rhombohedral indium gallium zinc oxide (No. 160), As incorporated on the In sublattice, direction-averaged, ordered cell, neutral charge state, n_def = 1×10^20 cm^-3
functional: r2SCAN + T-matrix and Boltzmann transport
remark: this method missed its lab check; the real, disordered material conducts heat much less well
200 K lattice thermal conductivity: 33.7 W/(m K)
400 K lattice thermal conductivity: 15.0 W/(m K)
600 K lattice thermal conductivity: 9.86 W/(m K)

zinc oxide, S incorporated on the O sublattice, direction-averaged, at a neutral defect density of 1e20 cm^-3
functional: PBEsol (partly with r2SCAN force constants) + T-matrix and Boltzmann transport
remark: the same calculation in r2SCAN missed its lab check
200 K lattice thermal conductivity: 59.5 W/(m K)
400 K lattice thermal conductivity: 27.4 W/(m K)
600 K lattice thermal conductivity: 17.0 W/(m K)

wurtzite GaN (P63mc), Mn on Ga's site, charge -1, 5 unpaired electrons, no free-carrier scattering, 1e20 defects/cm³, averaged over directions
functional: HSE06 (partly with r2SCAN force constants) + T-matrix and Boltzmann transport
remark: the same calculation in r2SCAN missed its lab check on dopants that give free carriers; the defect's scattering is probably a little low; leaves out scattering by the defect's spin or reorientation
200 K lattice thermal conductivity: 278 W/(m K)
400 K lattice thermal conductivity: 133 W/(m K)
600 K lattice thermal conductivity: 88.1 W/(m K)

4H-silicon carbide, Ta incorporated on the Si sublattice, 4H polytype, quasicubic silicon site, +1 charge state, defect density 1 × 10²⁰ cm⁻³, without phonon-electron scattering, orientational average
functional: r2SCAN + T-matrix and Boltzmann transport
remark: this method missed its lab check on dopants that give free carriers; the defect's scattering is probably a little low
200 K lattice thermal conductivity: 181 W/(m K)
400 K lattice thermal conductivity: 107 W/(m K)
600 K lattice thermal conductivity: 78.3 W/(m K)

alpha-Al2O3 (R-3c), As on O's site, charge +5, As relaxed off the site, like an interstitial beside a vacancy, no free-carrier scattering, 1e20 defects/cm³, averaged over directions
functional: HSE06 (partly with r2SCAN force constants) + T-matrix and Boltzmann transport
remark: the same calculation in r2SCAN missed its lab check on dopants that give free carriers; the defect's scattering is probably a little low; rough, as an atom is too loosely held to be harmonic
200 K lattice thermal conductivity: 26.1 W/(m K)
400 K lattice thermal conductivity: 15.8 W/(m K)
600 K lattice thermal conductivity: 11.8 W/(m K)

germanium, substitutional Br, q = +1, defect density 1×10²⁰ cm⁻³, without phonon-carrier scattering
functional: r2SCAN + T-matrix and Boltzmann transport
remark: this method missed its lab check on dopants that give free carriers; rough, as its electronic state depends on the k-points; rough, as an atom is too loosely held to be harmonic
200 K lattice thermal conductivity: 37.3 W/(m K)
400 K lattice thermal conductivity: 22.8 W/(m K)
600 K lattice thermal conductivity: 16.7 W/(m K)

aluminum nitride, Cl incorporated on the N sublattice, +2 charge state, 1 × 10²⁰ defects per cm³, excluding scattering by free carriers, isotropic average
functional: r2SCAN + T-matrix and Boltzmann transport
remark: this method missed its lab check on dopants that give free carriers; the defect's scattering is probably a little low
200 K lattice thermal conductivity: 280 W/(m K)
400 K lattice thermal conductivity: 127 W/(m K)
600 K lattice thermal conductivity: 87.0 W/(m K)

bixbyite indium oxide (No. 206), Mg in an interstitial position, q = +2, defect density 1×10²⁰ cm⁻³, without phonon-carrier scattering
functional: r2SCAN + T-matrix and Boltzmann transport
remark: this method missed its lab check on dopants that give free carriers; the defect's scattering is probably a little low
200 K lattice thermal conductivity: 18.5 W/(m K)
400 K lattice thermal conductivity: 8.65 W/(m K)
600 K lattice thermal conductivity: 5.91 W/(m K)